## monoclinic TaNb₂O₆ (P2₁/c, No. 14)
DFT-r2SCAN results
ρ: 7.23 g cm⁻³
signed distance to the hull of all other phases (positive above): 32 meV per atom
cohesive energy (E_coh): 7.03 eV per atom

## monoclinic Bi₈Se (P2₁/m, No. 11)
r2SCAN+rVV10 results
cell volume per atom: 34.5 Å³ per atom

## triclinic Sr₉Bi₂Te₆ (P1̄, No. 2)
r2SCAN+rVV10 results
E_f: -1.74 eV per atom

## cubic Cs₂NaBiBr₆ (Fm3̄m, No. 225)
r2SCAN+rVV10 results
modulus of elasticity in shear: 11 GPa
elastic modulus: 28 GPa

## cubic TiVMnFe (F4̄3m, No. 216), spin-restricted
DFT-r2SCAN results
calculated band-gap energy: 0.00 eV

## tetragonal Ca₂Sn (P4/n, No. 85)
r2SCAN+rVV10 results
E_f: -0.71 eV per atom

## monoclinic LiBa₃LuSi₂N₆ (Cc, No. 9)
r2SCANh results
calculated band-gap energy: 2.95 eV

## K2ZnZrSe3S (Cm)
r2SCAN+rVV10 results
ρ: 4.12 g cm⁻³
signed distance to the hull of all other phases (positive above): 17 meV per atom
cohesive energy (E_coh): 4.01 eV per atom

## cubic Ba₄Ta₆O₁₉ (I23, No. 197)
DFT-r2SCAN results
bulk modulus: 91 GPa

## orthorhombic Ti₂Pd₂Pt (Cmcm, No. 63), (100) surface
DFT-r2SCAN results
vacuum work function: 4.75 eV

## orthorhombic Y₄PoTe₅ (Pmc2₁, No. 26)
the study of doping limits (r2SCAN+rVV10, against HSE06's band edges) results
n-type doping limit below the CBM: -1.12 eV
p-type Fermi level limit above E_v: -0.24 eV

## Dy3O4I (P4/mmm)
DFT-r2SCAN results
remark: 4f levels left out
calculated band-gap energy: 2.15 eV

## Cr8V3O18 (P1)
DFT-HSE06 results
max. atomic moment: 2.47 μB
saturation magnetic polarisation J_s: 0.00 T
E(lowest non-FM order) − E(FM): -28 meV per magnetic atom

## cubic TaW (Pm3̄m, No. 221)
DFT-r2SCAN results
bulk modulus: 258 GPa

## rhombohedral Sr₃Se₂Br₂ (R3̄m, No. 166)
r2SCAN+rVV10 results
bulk modulus: 24 GPa

## hexagonal LiSr₂Zn₂As₃ (P6₃/mmc, No. 194)
r2SCAN+rVV10 results
modulus of elasticity in shear: 38 GPa
elastic modulus: 93 GPa